Computed values

RPBE//rev-vdW-DF2 run on reaction Si3H8* → SiH3SiH2* + SiH3* on Si-terminated C54-TiSi2(111) precovered with 3.9 (Cp) per nm², periodic surface cell of 1.82 square nanometres (remark: the layer has a lower arrangement that the search missed; the saddle has no imaginary mode on a rigid slab; the layer rearranges into a higher form than its reference, and a lower one may exist; DFT didn't follow the whole path; it binds differently on the clean surface; the clean surface's cell may differ in width) finished: energy of the transition state less that on the clean surface, both relative to the gas = 3.16 eV
RPBE//rev-vdW-DF2 run on CH₃CCHC* → CH₂CCHC* + H* on the Al-terminated Ni₂Al₃(101̄1) surface (remark: not checked against measurements) finished: reaction energy (each species adsorbed separately) = 0.36 eV
r2SCAN+rVV10 run on unsupported 6-cation-layer slab model of the rutile (P42/mnm) TiO₂ (110) surface, 2×1 surface cell, unpassivated surfaces, 1 Ca_Ti and 1 V_O per 38 Å² supercell, dopants in the central layers of the slab (remark: not checked against measurements; the k-mesh can miss a band edge) finished: ionisation energy (face with the higher vacuum level) = 7.77 eV, ionisation energy (face with the lower vacuum level) = 7.39 eV, electron affinity (face with the higher vacuum level) = 5.58 eV, electron affinity (face with the lower vacuum level) = 5.20 eV, calculated band gap (counting any surface states) = 2.19 eV
rev-vdW-DF2 run on 5-atom iron cluster adsorbed on the α-cristobalite SiO₂(101) surface bearing 2.4 trimethylsiloxy and 2.4 OH groups per nm², most stable structure located, not reacted with the substrate (remark: the same calculation in r2SCAN+rVV10 missed its lab check; may include a change of the surface itself; an atom lies within the surface; rests on an intact structure that is metastable against reacting with the surface) finished: energy per atom relative to the bulk metal = 2.37 eV, binding energy per atom against free atoms (positive if bound) = 2.66 eV, energy to split into adsorbed clusters of 3 and 2 atoms = 3.62 eV
LC-ωPBE-D3(BJ)/SMD//B3LYP-D4 run on Ga–O bond cleavage in GaF₂(H₂O)-OGa(OH)₂(H₂O) (a cluster model of Ga₂O₃) by H₂O₂ in aqueous solution with the reagent's O–O bond left intact, 3 additional explicit water molecules, 1 M etchant, pathway in which the metal first binds the incoming group (remark: this method missed its lab check; includes the metal's uptake of water; the metal may hold too few waters; forms with a further bridge, which can be much lower, were left out) finished: Gibbs energy of the reactant complex relative to the separated reactants (25 °C) = -20.1 kJ/mol, Gibbs energy of the first transition state relative to the separated reactants (Ga-O forms and H transfer, 25 °C) = 17.3 kJ/mol, Gibbs energy of the intermediate relative to the separated reactants (with the bond whole and a new group other than water on the metal, 25 °C) = -6.4 kJ/mol, Gibbs energy of the second transition state relative to the separated reactants (Ga-O breaks, 25 °C) = 27.2 kJ/mol, Gibbs energy of the product complex relative to the separated reactants (25 °C) = 6.6 kJ/mol
DFT-r2SCAN run on zinc-blende ZnS (F-43m), Al on Zn's site next to Na on Zn's site, charge 0, atom: S with 1 Al at 2.22 Å, 2 Zn at 2.34 Å and 1 Na at 2.58 Å, 2.2 Å from the defect finished: Bader charge of S (ground state) = -1.26 e, change in the Bader charge of S (from the perfect crystal) = -0.32 e
DFT-r2SCAN run on amorphous InGaZnO_x (In/Ga/Zn molar ratio 5/1/3), O atom (bonded to 1 In and 3 Zn; 2.97 Å from the defect) at an O vacancy holding one H (charge +1; as H on metal; the missing O was bonded to 2 In and 2 Zn; nearest metals Zn at 1.8 Å, In at 2.2 Å, In at 2.2 Å, Zn at 2.9 Å and Zn at 3.5 Å) (remark: such values missed their lab check; a learned potential made the glass) finished: quadrupole coupling C_Q of ¹⁷O = 3.47 MHz, field-gradient asymmetry η = 0.46
RPBE//rev-vdW-DF2 run on the reaction Cu(Cp)* + H* → Cu* + CpH* on Al/Cu-terminated θ-CuAl2(101) (remark: the saddle is only one stage's, and another may be higher; DFT didn't follow the whole path) finished: activation barrier from the separately adsorbed reactants = 0.83 eV
DFT-PBEsol run on adsorbed Co monomer on a pseudomorphic Cu double layer on Ru(0001) (remark: not checked against measurements; the added element's arrangement is assumed) finished: hopping diffusion barrier in the easiest direction = 0.134 eV, barrier for exchange with a surface atom = 0.212 eV
optB86b-vdW on r2SCAN geometries run on ZrSi₂ (zirconium disilicide) (Cmcm), cadmium diffusing by the vacancy mechanism, replacing Si, paired with a vacancy on the Si sublattice, axis lengths c < a < b, element-rich limits from the pure elements or spontaneous vacancy formation, ignoring other compounds (remark: the same calculation in r2SCAN missed its lab check; diffusion in real samples may be far faster) finished: activation energy of diffusion with equilibrium vacancies (Zr-rich) = 1.22 eV, activation energy of diffusion with equilibrium vacancies (Si-rich) = 2.22 eV
spin-polarized r2SCAN+rVV10 on geometries relaxed without spin run on short-circuited RuO₂(100)/Hf₀.₅Zr₀.₅O₂(001)/RuO₂(100) capacitor with a polar Pca2_1 film and O-terminated electrodes, 8 cation planes thick, ordered alloy, rutile RuO2 strained to fit the film, abrupt single-domain model, polarization counted from cubic fluorite, with 1/2 N added for each outermost cation at its top interface, at the top electrode (remark: the same calculation in r2SCAN+rVV10 missed its lab check; sensitive to spin; includes any change in the interface's bonding) finished: change in the electron barrier on polarization switching (pointing away from the electrode minus toward it) = 0.09 eV
DD-PBE0 on HSE06 geometries run on sinoite (disilicon dinitride oxide), phosphorus–aluminum complex (P(Si)–Al(Si)), charge -1, spin 1/2, about C1 symmetry, nucleus: Si with 1 O at 1.62 Å and 3 N at 1.71 to 1.73 Å, 2.98 Å from the atom with the most spin (remark: this charge is never the stable one; the isotropic part lacks core polarization) finished: isotropic ²⁹Si hyperfine coupling a = -16.2 MHz, axial ²⁹Si hyperfine coupling b (A∥ = a + 2b) = -1.25 MHz
HSE06-D3(BJ)//r2SCAN+rVV10 run on HfF₄ (100), reaction Hf* + 4 F* + 2 THF(g) → Hf vacancy + HfF4(THF)2(g) at a top Hf atom (originally bonded to 6 F), in-plane supercell area: 1.52 nm2 (remark: not checked against measurements) finished: overall reaction energy per atom removed = 1.43 eV
r2SCAN molecular dynamics run on F/H-terminated AlN(101̄0) surface, with one F atop every topmost Al and one H atop every topmost N, recoil ejection of Al from the surface, 23.61 eV primary knock-on atom Al, 2.45 Å deeper than the outermost atom, 4 Al–N bonds to the slab, directed along the normal toward vacuum, 0.93 nm² cell, 0 K, one simulation finished: magnetic moment within the Al's atomic spheres (at 4.21 fs) = 0.00 μB, magnetic moment within the Al's atomic spheres (at 8.71 fs) = 0.00 μB, magnetic moment within the Al's atomic spheres (at 12.7 fs) = 0.00 μB, magnetic moment within the Al's atomic spheres (at 17.81 fs) = 0.00 μB, magnetic moment within the Al's atomic spheres (at 23.41 fs) = 0.12 μB, magnetic moment within the Al's atomic spheres (at 28.55 fs) = 0.20 μB
DFT-HSE06 run on N vacancy close to the GaN(0001)/HfO₂ interface, in GaN, 1.5 Å from interface 1 (GaN (0001), Ga face, against HfO₂), 4 Ga neighbours (remark: one site in one model; a metastable level; the defect moves or rebonds away from this site; includes a wider rearrangement of the stack; this method missed its lab check) finished: transition level above valence band of GaN (+2/+1) = 1.46 eV, transition level below conduction band of GaN (+2/+1) = 1.75 eV, transition level above valence band of amorphous HfO2 (+2/+1) = 2.53 eV, transition level below conduction band of amorphous HfO2 (+2/+1) = 3.03 eV
DFT-HSE06 run on cubic diamond (carbon), substitutional zinc dopant, charge -1, spin 1/2, about C3v symmetry, nucleus: C with 3 C at 1.49 Å and 1 Zn at 1.85 Å, with the most spin finished: isotropic ¹³C hyperfine coupling a = 89.6 MHz, axial ¹³C hyperfine coupling b (A∥ = a + 2b) = 53.0 MHz, net spin on the atom (in its Voronoi cell) = 0.433 electrons, net s spin on the atom (in its PAW sphere) = 0.022 electrons, net p spin on the atom (in its PAW sphere) = 0.288 electrons